DFT results

## substitutional nitrogen impurity (N_O) in an amorphous oxide of In and Zn in the atomic ratio 1:1, O site, d(Zn–O) = 1.86, 1.88 Å and d(In–O) = 2.07 Å in the defect-free cell
HISS results
remark: a learned potential made the glass; not checked against measurements, and a related check on crystals missed; a single hole may be bound too weakly; one site in one model
effective correlation energy U: 1.12 eV

## hole-induced peroxide defect (self-trapped holes, net charge +2) in amorphous In-Ga-Zn oxide of atomic ratio In:Ga:Zn = 1:2:1, on atoms within a few Å of an O site at the top of the valence band, originally bonded to Ga at 1.92 Å, Zn at 1.92 Å, Zn at 1.95 Å, In at 2.41 Å
HISS results
remark: a learned potential made the glass; not checked against measurements, and a related check on crystals missed; a single hole may be bound too weakly; one site in one model; includes a lasting rearrangement of the glass
effective correlation energy U: -0.62 eV

## N_O in amorphous In-Ga-Zn-O (In:Ga:Zn = 1:4:1), O site, d(Ga–O) = 1.82, 1.83 Å and d(Zn–O) = 2.02 Å in the defect-free cell
hybrid DFT (HSE06) results
remark: a learned potential made the glass; not checked against measurements, and a related check on crystals missed; a single hole may be bound too weakly; one site in one model; includes a lasting rearrangement of the glass
effective correlation energy U: 0.75 eV

## near-interfacial oxygen vacancy in the GeO₂/Ge(001) system, 0.8 Å on the Ge side of interface 2, site bonded to 2 Ge atoms
HISS results
remark: one site in one model; not converged with the cell's size; the same calculation in HSE06 missed its lab check
U_eff = E(q+1) + E(q−1) − 2E(q) at q = -1: 0.12 eV

## O_i defect in amorphous In-Ga-Zn oxide, cation ratio In:Ga:Zn = 4:2:3, at a site where it rests at charge 0 as a peroxide ion, with O bonded to Ga at 1.96 Å, In at 2.19 Å, and O bonded to In at 2.09 Å, Zn at 2.19 Å, In at 2.64 Å
DFT (r2SCAN) results
remark: a learned potential made the glass; not checked against measurements, and a related check on crystals missed; a single hole may be bound too weakly; one site in one model; includes a lasting rearrangement of the glass
effective correlation energy U: 0.57 eV

## self-trapped holes (a peroxide at charge +2) in amorphous In-Ga oxide (In:Ga = 1:2), on atoms within a few Å of an O site at the top of the valence band, originally bonded to Ga at 1.80 Å, In at 2.13 Å, In at 2.20 Å
HSE06 (relaxed in HSE06) results
remark: a learned potential made the glass; not checked against measurements, and a related check on crystals missed; one site in one model
effective correlation energy U: -0.68 eV

## silicon dangling bond with one germanium and two silicon neighbors close to the interface of nitrided SiO₂ on Si₀.₇₅Ge₀.₂₅(110) coherently strained to silicon, located in Si₀.₇₅Ge₀.₂₅, interface 1 at a distance of 0.7 Å
TASK results
remark: one site in one model; the same calculation in HSE06 failed its lab check on Si and SiC
U_eff = E(q+1) + E(q−1) − 2E(q) at q = 0: 0.86 eV

## near-interfacial nitrogen vacancy in the Si₃N₄/Si(001) system, 0.1 Å on the Si side of interface 1, site bonded to 3 Si atoms
hybrid DFT (HSE06) results
remark: one site in one model; this method missed its lab check
U_eff = E(q+1) + E(q−1) − 2E(q) at q = 0: 0.44 eV

## holes self-trapped as a peroxide in the +2 charge state in amorphous gallium zinc oxide (Ga:Zn atomic ratio 1:2), in a few-Å radius around an O site at the VB edge, original nearest neighbors Zn 1.81 Å, Zn 1.89 Å, Zn 1.89 Å
hybrid DFT (HSE06) results
remark: a learned potential made the glass; not checked against measurements, and a related check on crystals missed; a single hole may be bound too weakly; one site in one model; includes a lasting rearrangement of the glass; a lower form of another sort isn't counted
effective correlation energy U: -0.99 eV

## an interstitial O2 molecule in amorphous In-Ga-Zn oxide (In:Ga:Zn = 3:1:1), at a site beside a void where it rests at charge 0 as a triplet O2 molecule, with O bonded to no metal, and O bonded to no metal
DD-PBE0 results
remark: a learned potential made the glass; not checked against measurements, and a related check on crystals missed; one site in one model; includes a lasting rearrangement of the glass
effective correlation energy U: 0.34 eV

## interstitial H near the SiO₂/GaN interfaces on both polar faces, 5.0 Å inside GaN from interface 1, where its (0001) Ga face meets SiO₂, bonds to 1 N in charge state +1 and to 3 Ga in charge state -1
DFT (r2SCAN) results
remark: one site in one model; the same calculation in HSE06 missed its lab check
U_eff = E(q+1) + E(q−1) − 2E(q) at q = 0: -1.73 eV

## N on O's site in amorphous In-Ga-Zn oxide (In:Ga:Zn = 1:3:2), at an O site originally bonded to Ga at 1.87 Å, In at 2.07 Å, In at 2.07 Å
HSE06 (relaxed in HSE06) results
remark: a learned potential made the glass; not checked against measurements, and a related check on crystals missed; one site in one model
effective correlation energy U: 1.30 eV